{"formula": "O₂ interstitial in melt-quenched amorphous InGaZnO₄ (quench rate: 270 K/ps)", "case": "void-adjacent site where it sits as triplet O₂ in charge state 0, neither O bonded to a metal, E_F at the CBM, relative to O₂ gas", "xc": "HISS", "remark": "a learned potential made the glass; not checked against measurements, and a related check on crystals missed; without dispersion; one site in one model", "formation energy in charge state 0 [eV]": 0.37}
{"formula": "WSi₂", "sg": "I4/mmm", "case": "off-center B on W's site", "xc": "r²SCAN", "relaxation volume V_rel calculated with a supercell of 225 lattice sites [Å³]": 2.6, "shortest defect–Si distance [Å]": 1.95, "distance of the B defect atom from the centre of its site [Å]": 1.30, "Q_Bader(B), defect atom [e]": -1.82}
{"formula": "the gas-phase ion-pair formation e⁻ + BaCl → Ba⁺ + Cl⁻ + e⁻", "xc": "B2GP-PLYP-D3(BJ)//ωB97X-D3(BJ)", "remark": "not checked against measurements", "thermodynamic threshold energy at 0 K [eV]": 6.30}
{"formula": "isolated system of one neutral calcium atom and one neutral nickel atom", "case": "lowest electronic state found, classical scattering, repulsive part of the potential, vs. center-of-mass energy", "xc": "scalar-relativistic r²SCAN", "remark": "not checked against measurements", "diffusion cross section at 100 eV [Å²]": 2.99, "diffusion cross section at 300 eV [Å²]": 1.83, "diffusion cross section at 1000 eV [Å²]": 0.997, "diffusion cross section at 3000 eV [Å²]": 0.494}
{"formula": "RhF₃(ads) → RhF₂(ads) + F(ads) on Si-terminated RhSi(011) (MnP type, axes b < a < c)", "xc": "r²SCAN+rVV10//rev-vdW-DF2", "remark": "the same calculation in rev-vdW-DF2 missed its lab check; a reactant or product has no intact minimum; further bonds break past the saddle", "activation barrier relative to the adsorbed reactant [eV]": 0.10}
{"formula": "ZrO₂ + 12.5 at.% Y + 12.5 at.% Nb (cation basis), orthorhombic Pbca, antipolar", "case": "fully relaxed, single Zr₂₄Y₄Nb₄O₆₄ SQS", "xc": "r²SCAN+rVV10", "effective coordination number (ECN) of O": 3.3, "d_mean(O), bond length [Å]": 2.140}
{"formula": "aqueous Si-Si hydrolysis in SiGeSn modeled as the Si(SiH₃)(SnH₃)(OH)-SiH₃ cluster", "case": "pure water, 3 explicit water molecules added, direct reaction, no adduct formed", "xc": "LC-ωPBE-D3(BJ)/SMD//B3LYP-D4", "remark": "this method missed its lab check", "maximum Gibbs energy rise from the reactants or any minimum to a later transition state at 25 °C [kJ/mol]": 129.1, "log10 of the pseudo-first-order Eyring rate constant per bond in s⁻¹ at 25 °C in pure water": -9.8}
{"formula": "single H atom inserted into amorphous Ti₃₇Al₂₇C₃₆", "case": "one cell, deepest site, neighbors: Ti (1.92 Å), Ti (1.94 Å), Ti (1.98 Å), Ti (2.42 Å), ZPE excluded", "xc": "PBEsol on rescaled r²SCAN geometries", "remark": "not checked against measurements; a learned potential made the glass", "dissolution energy per atom from gaseous H₂ at the most stable site [eV]": -0.57}
{"formula": "uncovered (111) face of copper", "case": "N atom (bonded to 2 H and C, and to Cu of the surface) of intact adsorbed BuNH2, areal coverage of 1.14 per square nanometer", "xc": "RPBE ΔSCF on r²SCAN+rVV10 geometries", "remark": "not checked against measurements", "core-level N 1s binding-energy shift (relative to N bonded to 2 H and C in gaseous BuNH2, after adding the adsorbate-free surface's work function) [eV]": -0.32}
{"formula": "α-Al₂O₃", "case": "point defect Irᵢ, net magnetization 0 μB (q = -1), 1 μB (q = -2)", "xc": "DD-r²SCAN", "remark": "the same atoms are lower as another defect", "total mass-weighted distortion ΔQ (-1/-2) [amu^½ Å]": 9.18, "maximum atomic displacement between charge states -1 and -2 [Å]": 1.23}
{"formula": "HfN", "sg": "Fm-3m", "case": "Al migration by the vacancy mechanism, on Hf's site, paired with a vacancy of Hf", "xc": "optB86b-vdW on r²SCAN geometries", "remark": "not checked against measurements", "vacancy–solute binding energy, positive for attraction [eV]": 0.25}
{"formula": "zircon-type HfSiO₄", "case": "point defect Hᵢ, charge 0, spin 1/2, about C2 symmetry, nucleus: Hf with 8 O at 2.11 to 2.29 Å, 2.87 Å from the atom with the most spin, mean of 2 alike", "xc": "r²SCAN on HSE06 geometries", "remark": "this charge is never the stable one", "Voronoi spin population of the atom [electrons]": -0.002}
{"formula": "electron-impact cracking of CrOCl₂ gas to CrOCl⁺ + Cl + 2e⁻", "xc": "B2GP-PLYP-D3(BJ)//ωB97X-D3(BJ)", "remark": "not checked against measurements; spin-contaminated; a ground state's spin is unsure", "thermodynamic threshold energy at 0 K [eV]": 13.14}
{"formula": "gaseous Ga(allyl)2", "case": "name: bis(allyl)gallium", "xc": "CCSD(T)//ωB97X-D3(BJ)", "remark": "not checked against measurements", "vertical ionization potential [eV]": 6.71, "adiabatic IP [eV]": 5.95, "EA_v [eV]": 1.22, "adiabatic electron affinity [eV]": 1.63, "anion VDE [eV]": 1.89}
{"formula": "cubic AlP", "case": "point defect Asᵢ", "xc": "r²SCAN with HSE06 band edges", "remark": "a lower state may be missing; a charge may not be stable", "(+1/0) CTL above the VBM [eV]": 1.30, "(+1/0) CTL below the CBM [eV]": 0.98, "(0/-1) CTL above the VBM [eV]": 1.48, "(0/-1) CTL below the CBM [eV]": 0.81}
{"formula": "clean (110) facet of W", "case": "reaction HfI4 → HfI3* + I* at a full inhibitor layer of bis(dimethylamino)dimethylsilane (bound by SiMe2(NMe2)2 → SiC4H12N* + C2H6N*; 1.3 per nm²), 1.48 nm² surface unit cell", "xc": "optB88-vdW//r²SCAN+rVV10", "remark": "not checked against measurements; the inhibitors move aside, over an unknown barrier; the top may be a constrained point on the way into the layer", "apparent barrier (transition state vs. separated reactants) [eV]": 0.80, "transition-state energy difference between the inhibited and uninhibited surfaces (inhibited − uninhibited, each at its best site) [eV]": 5.27}
{"formula": "V (single atom) / free-standing pristine 1L 1H-MoSe₂", "xc": "rev-vdW-DF2 on r²SCAN+rVV10 geometries", "remark": "not checked against measurements; the top is a crossing of two electronic states; assumes that the spin changes freely", "penetration barrier through the sheet from the most stable site [eV]": 1.52}
{"formula": "the reaction CH2OH* → HCHO* + H* on Co/Si-terminated CoSi2(110)", "xc": "rev-vdW-DF2", "remark": "this method missed its lab check", "activation barrier relative to the adsorbed reactant [eV]": 0.38}
{"formula": "Si dangling bond (backed by two Si and one O) near the interface of SiO2 on Si(001) (model 3)", "case": "0.7 Å into the Si from interface 2, total charge 0, reaction: Si• + H2 → Si-H + H", "xc": "RPBE + transition-state theory with a kT/h prefactor", "remark": "one path at one site in one model; the released atom ends up bonded, not free; the same calculation in HSE06 missed its lab check", "order of magnitude, log10(k/s⁻¹), of the forward rate with zero-point vibrational energy correction at 125 °C": 10.0, "order of magnitude, log10(k/s⁻¹), of the forward rate with zero-point vibrational energy correction at 400 °C": 11.4}
{"formula": "β-Si₃N₄", "case": "point defect As_N, 6h N site, charge +2, As relaxed off the site, like an interstitial beside a vacancy, no free-carrier scattering, 1e20 defects/cm³, 300 K, relaxation-time approximation", "xc": "PBEsol (partly with r²SCAN force constants) + T-matrix and Boltzmann transport", "remark": "the same calculation in r2SCAN missed its lab check on dopants that give free carriers; the defect's scattering is probably a little low; this method makes the pure crystal's conductivity far too high", "phonon frequency at 50% cumulative lattice thermal conductivity [THz]": 4.0, "mean free path below which phonons carry 50% of the heat [nm]": 55}
{"formula": "the gas-phase ligand exchange Rh(CH2CHCH2)3 + AlH3 → RhH(CH2CHCH2)2 + AlH2(CH2CHCH2)", "xc": "PW6B95-D3(BJ)//ωB97X-D3(BJ)", "remark": "not checked against measurements", "heat of reaction ΔH at 298 K [kJ/mol]": -4.8}
{"formula": "ScAl₇N₈", "sg": "Cm", "case": "point defect W_Al, ordered alloy, Wyckoff position 2a, coordinated by 4 N at an average distance of 1.91 Å", "xc": "r²SCAN", "nearest-neighbour distance d_NN of W (neighbour: N), charge -2 [Å]": 2.05, "W off-site displacement, q = -2 [Å]": 0.33}
{"formula": "surface reaction CH₂CH(CH₂)O_ads → CH₂CHCH₂_ads + O_ads on single-crystal Mo(111)", "xc": "optB88-vdW//rev-vdW-DF2", "remark": "the same calculation in rev-vdW-DF2 missed its lab check", "activation barrier relative to the adsorbed reactant [eV]": 0.31}
{"formula": "isolated system of one neutral cobalt atom and one neutral yttrium atom", "case": "lowest-lying state found, central collision (b = 0), energy in the centre-of-mass frame", "xc": "scalar-relativistic MP2", "remark": "not checked against measurements; less sure, as one determinant describes the pair poorly; far from CCSD(T), as second order isn't enough", "apsis of the collision at 1 eV [Å]": 1.448, "apsis of the collision at 3 eV [Å]": 1.417, "apsis of the collision at 10 eV [Å]": 1.335}